Computed values

According to OFR2, a neutral Sb-on-Pd antisite defect (site 2 of 2) in Pd6InSb (space group P-6m2) (24-site supercell, all Δμ = 0 relative to the elemental phases) (remark: doubtful: it includes the strain energy of another functional's geometry) has a defect formation enthalpy ΔH_f of 0.6 eV. According to DFT-HSE06, a neutral Ca vacancy defect in CaMgSn6 (space group P4/mmm) (32-site supercell, all Δμ = 0 relative to the elemental phases) (remark: doubtful: it includes the strain energy of another functional's geometry) has a defect formation enthalpy ΔH_f of 1.8 eV. According to vdW-DF3-opt2, a neutral Pt-on-Y antisite defect (site 2 of 2) in Y3TaPt12 (space group P4/mmm) (32-site supercell, all Δμ = 0 relative to the elemental phases) (remark: doubtful: it includes the strain energy of another functional's geometry) has a defect formation enthalpy ΔH_f of 4.6 eV. At the DFT-PBEsol level, a neutral La interstitial in La6IrO12 (space group R-3) (38-site supercell, all Δμ = 0 relative to the elemental phases) shows a defect formation enthalpy ΔH_f of -3.4 eV. At the DFT-r2SCAN level, a neutral Ge-on-W antisite in WRu3Ge4 (space group R3) (32-atom cell, from the pure elements) shows a defect formation enthalpy ΔH_f of 1.3 eV. According to DFT-r2SCAN, a neutral Zr vacancy defect (13-fold site) in MgZr2Pt (space group P4mm) (32-site supercell, all Δμ = 0 relative to the elemental phases) has a defect formation enthalpy ΔH_f of 3.5 eV. At the r²SCAN+D3(BJ) level, a neutral Mo vacancy defect (next to 4 Se and 2 Te) in WMo3Se7Te (space group Pm) (24-site supercell, all Δμ = 0 relative to the elemental phases) shows a defect formation enthalpy ΔH_f of 4.5 eV. According to rVV10, neutral H in an interstitial position in W2VReS8 (space group Imm2) (24-site supercell, all Δμ = 0 relative to the elemental phases) has a defect formation enthalpy ΔH_f of 1.3 eV. According to DFT-PBEsol, a neutral Ga interstitial in BaGaAlS4 (space group P4/nbm) (28-site supercell, all Δμ = 0 relative to the elemental phases) has a defect formation enthalpy ΔH_f of 1.8 eV. At the DFT-HSE06 level, a neutral Ta vacancy (site 3 of 3) in Hf3Ta3NbC7 (space group P1) (28-atom cell, from the pure elements) (remark: doubtful: it includes the strain energy of another functional's geometry) shows a defect formation enthalpy ΔH_f of 6.6 eV. According to MACE-MPA-0 (machine-learned potential), a neutral S vacancy defect (site 1 of 2) in Ge7S2SeTe4 (space group Cm) (42-site supercell, all Δμ = 0 relative to the elemental phases) has a defect formation enthalpy ΔH_f of 1.5 eV. According to N12, a neutral vanadium vacancy defect in Mg3VRh4 (space group P4/mmm) (32-site supercell, all Δμ = 0 relative to the elemental phases) (remark: doubtful: it includes the strain energy of another functional's geometry) has a defect formation enthalpy ΔH_f of 2.3 eV. According to r²SCAN+rVV10, neutral B in an interstitial position in Ru2Co3Ni (space group Pm) (36-site supercell, all Δμ = 0 relative to the elemental phases) (remark: doubtful: it includes the strain energy of another functional's geometry) has a defect formation enthalpy ΔH_f of 0.5 eV. According to DFT-HSE06, a neutral O vacancy defect (site 3 of 4) in Ba2Ti5O9 (space group P4/mmm) (32-site supercell, all Δμ = 0 relative to the elemental phases) (remark: doubtful: it includes the strain energy of another functional's geometry) has a defect formation enthalpy ΔH_f of 5.5 eV. At the PET-OMat-S (machine-learned potential) level, a neutral Tl-on-La antisite in LaYTl2S4 (space group P2/m) (32-atom cell, from the pure elements) shows a defect formation enthalpy ΔH_f of 5.6 eV. According to mBEEF, a neutral Si-on-Pt antisite defect in Ca2PtSi (space group R3m) (28-site supercell, all Δμ = 0 relative to the elemental phases) (remark: doubtful: it includes the strain energy of another functional's geometry) has a defect formation enthalpy ΔH_f of 1.6 eV. At the DFT-PBEsol level, a neutral N vacancy defect (site 3 of 4) in ScIn6AlN8 (space group C2/m) (32-site supercell, all Δμ = 0 relative to the elemental phases) shows a defect formation enthalpy ΔH_f of 2.3 eV. According to r²SCAN+SOC, a neutral Si vacancy defect in Ba3Ga4Si2 (space group C2/m) (27-site supercell, all Δμ = 0 relative to the elemental phases) (remark: doubtful: it includes the strain energy of another functional's geometry) has a defect formation enthalpy ΔH_f of 2.0 eV. According to DFT-PBEsol, a neutral S vacancy defect (site 3 of 3) in Pb3Cd2S5 (space group C2/m) (30-site supercell, all Δμ = 0 relative to the elemental phases) has a defect formation enthalpy ΔH_f of 2.0 eV. At the DFT-r2SCAN level, a neutral Pt vacancy (site 1 of 2) in CaPtP (space group Pmc21) (24-atom cell, from the pure elements) shows a defect formation enthalpy ΔH_f of 2.5 eV. At the SOGGA level, a neutral Sr interstitial in SrLaGa2 (space group P-1) (32-site supercell, all Δμ = 0 relative to the elemental phases) (remark: doubtful: it includes the strain energy of another functional's geometry) shows a defect formation enthalpy ΔH_f of 1.5 eV. According to BLYP, a neutral Sc vacancy defect in YSc2Al3N6 (space group P-3m1) (48-site supercell, all Δμ = 0 relative to the elemental phases) (remark: doubtful: it includes the strain energy of another functional's geometry) has a defect formation enthalpy ΔH_f of 8.2 eV. According to DFT-r2SCAN, a neutral Cd vacancy defect (site 2 of 2) in MgCd2Zn3Se6 (space group P3m1) (36-site supercell, all Δμ = 0 relative to the elemental phases) has a defect formation enthalpy ΔH_f of 3.6 eV. According to DFT-PBEsol, a neutral S vacancy in Cs3RbS2 (space group P-4m2) (24-atom cell, from the pure elements) has a defect formation enthalpy ΔH_f of 3.7 eV.